r2SCAN+rVV10 run on CoRe2O8 [P-3] finished: density of electronic states g(E) within roughly 0.4 eV on either side of the Fermi level = 0.214 states/eV per atom, spin polarisation near the Fermi level = -100 %, largest local magnetic moment (spin contribution) = 2.705 μ_B
LDA run on B2 CdCa finished: density of electronic states g(E) within roughly 0.4 eV on either side of the Fermi level = 0.685 states/eV per atom
HSE06 run on HfAlC2 [P4/mmm] finished: density of electronic states g(E) within roughly 0.4 eV on either side of the Fermi level = 0.453 states/eV per atom
r2SCAN-L run on Sc3TaPt12 [P4/mmm], neutral O interstitial, 32-atom cell finished: density of electronic states g(E) within roughly 0.4 eV on either side of the Fermi level = 0.500 states/eV per atom
PBEsol run on Mo2Ru3Co3 [P-6m2] finished: density of electronic states g(E) within roughly 0.4 eV on either side of the Fermi level = 0.946 states/eV per atom
SG4 run on Al₂V₆C [Immm, No. 71] finished: density of electronic states g(E) within roughly 0.4 eV on either side of the Fermi level = 0.769 states/eV per atom
LDA run on Cu₄MgCa₂Si₃ [C222, No. 21], titanium-for-calcium substitution, sublattice concentration 1/6 finished: density of electronic states g(E) within roughly 0.4 eV on either side of the Fermi level = 0.442 states/eV per atom
r2SCAN run on Ir₂Y₅ [P1̄, No. 2], palladium-for-iridium substitution, sublattice concentration 1/8 finished: density of electronic states g(E) within roughly 0.4 eV on either side of the Fermi level = 0.975 states/eV per atom
PBEsol run on Sr2CaNbO6 [P21/c] finished: density of electronic states g(E) within roughly 0.4 eV on either side of the Fermi level = 0.983 states/eV per atom
vdW-DF-cx run on ordered Sn₀.₂Ge₀.₈ [Imma, No. 74], antimony-for-tin substitution, sublattice concentration 1/6 finished: density of electronic states g(E) within roughly 0.4 eV on either side of the Fermi level = 0.203 states/eV per atom
WC run on Ti₅SbP₂ [I4/mcm, No. 140], chlorine-for-phosphorus substitution, 25% Cl doping finished: density of electronic states g(E) within roughly 0.4 eV on either side of the Fermi level = 0.629 states/eV per atom
r2SCAN+rVV10 run on HfCrCN [P3m1, No. 156], neutral vacant carbon site (site 2 of 3), calculated in a cell of 48 atoms finished: density of electronic states g(E) within roughly 0.4 eV on either side of the Fermi level = 0.221 states/eV per atom, spin polarisation near the Fermi level = 20.65 %, cell spin magnetic moment = 32.45 μ_B, largest local magnetic moment (spin contribution) = 2.554 μ_B
SCAN+rVV10 run on Ga₂La₅ [C2/c, No. 15] finished: density of electronic states g(E) within roughly 0.4 eV on either side of the Fermi level = 1.077 states/eV per atom
r2SCAN+SOC run on Au₄Ca₄ZrBa₇ [Imm2, No. 44], widely separated impurity pair finished: density of electronic states g(E) within roughly 0.4 eV on either side of the Fermi level = 0.970 states/eV per atom
PBEsol run on Al₂Ga₃N₃Sb₂ [Cm, No. 8] finished: density of electronic states g(E) within roughly 0.4 eV on either side of the Fermi level = 0.116 states/eV per atom
r2SCAN-L run on RuWO5 [Amm2] finished: density of electronic states g(E) within roughly 0.4 eV on either side of the Fermi level = 0.257 states/eV per atom
r2SCAN+D3(BJ)-ATM run on Zn₂AgAu₂Sr [P3̄m1, No. 164], neutral gold self-interstitial, calculated in a cell of 36 atoms finished: density of electronic states g(E) within roughly 0.4 eV on either side of the Fermi level = 0.368 states/eV per atom
HSEsol run on Cu3Au-type Cu₃Pd, lithium-for-palladium substitution, sublattice concentration 1/8 finished: density of electronic states g(E) within roughly 0.4 eV on either side of the Fermi level = 0.220 states/eV per atom
PBEsol run on Ca2Ni6Cu3Ag [Imm2] finished: density of electronic states g(E) within roughly 0.4 eV on either side of the Fermi level = 0.995 states/eV per atom, mixing energy relative to CaNi₃Cu₂ and CaNi₃Ag₂ in the P6/mmm structure = 9.344 meV/atom
HSE06 run on Ti2W2AlC3 [P-6m2] finished: density of electronic states g(E) within roughly 0.4 eV on either side of the Fermi level = 0.387 states/eV per atom
r2SCAN+D4 run on CuCd6InO8 [P-42m], Zn substituting for Cd (site 3 of 3), 1 in 12 finished: density of electronic states g(E) within roughly 0.4 eV on either side of the Fermi level = 0.131 states/eV per atom, spin polarisation near the Fermi level = -56.50 %, cell spin magnetic moment = 1.079 μ_B, largest local magnetic moment (spin contribution) = 0.432 μ_B
HSE06 run on ordered Hf₀.₅Zr₀.₅B₂ [P6/mmm, No. 191], sodium-for-zirconium substitution, sublattice concentration 1/4 finished: density of electronic states g(E) within roughly 0.4 eV on either side of the Fermi level = 0.118 states/eV per atom
r2SCAN+SOC run on Ir₂SrB₂ [Fddd, No. 70] finished: density of electronic states g(E) within roughly 0.4 eV on either side of the Fermi level = 0.178 states/eV per atom
HSEsol run on Co₂Nb [Fd3̄m, No. 227], manganese-for-niobium substitution, sublattice concentration 1/8 finished: density of electronic states g(E) within roughly 0.4 eV on either side of the Fermi level = 0.522 states/eV per atom, spin polarisation near the Fermi level = 1.69 %, cell spin magnetic moment = 38.06 μ_B, largest local magnetic moment (spin contribution) = 4.057 μ_B
HSE06 run on ZnCu₂RuSc₄ [R3̄m, No. 166], neutral copper-on-ruthenium antisite defect, calculated in a cell of 32 atoms finished: density of electronic states g(E) within roughly 0.4 eV on either side of the Fermi level = 0.521 states/eV per atom
PBEsol run on Ag6Al [C2/m] finished: density of electronic states g(E) within roughly 0.4 eV on either side of the Fermi level = 0.272 states/eV per atom
LDA run on Fe₁₁Si₅ [Pm3̄m, No. 221], nickel-for-iron substitution (next to 3 Fe and 5 Si), sublattice concentration 1/22 finished: density of electronic states g(E) within roughly 0.4 eV on either side of the Fermi level = 0.839 states/eV per atom, spin polarisation near the Fermi level = 20.89 %, cell spin magnetic moment = 25.24 μ_B, largest local magnetic moment (spin contribution) = 2.457 μ_B
HSE06 run on Ga₅NAs₄ [Imm2, No. 44], neutral vacant gallium site (next to 1 N), calculated in a cell of 30 atoms finished: density of electronic states g(E) within roughly 0.4 eV on either side of the Fermi level = 0.206 states/eV per atom
r2SCAN run on Al₃Ag₅ [R3m, No. 160], silicon-for-aluminum substitution (site 1 of 3), sublattice concentration 1/12 (remark: doubtful) finished: density of electronic states g(E) within roughly 0.4 eV on either side of the Fermi level = 0.254 states/eV per atom
HSE06 run on PtPd₂Ti₃Ge₂Si [Amm2, No. 38] (remark: doubtful: the average over energy may be far from the value at the Fermi level itself, and can even change the other way) finished: density of electronic states g(E) within roughly 0.4 eV on either side of the Fermi level = 0.388 states/eV per atom
r2SCAN run on cubic Laves phase Co₂Ti, chromium-for-cobalt substitution, 25% Cr doping finished: density of electronic states g(E) within roughly 0.4 eV on either side of the Fermi level = 1.093 states/eV per atom
HISS run on GaCr₄Nb [F4̄3m, No. 216], silicon-for-gallium substitution, sublattice concentration 1/4 finished: density of electronic states g(E) within roughly 0.4 eV on either side of the Fermi level = 0.339 states/eV per atom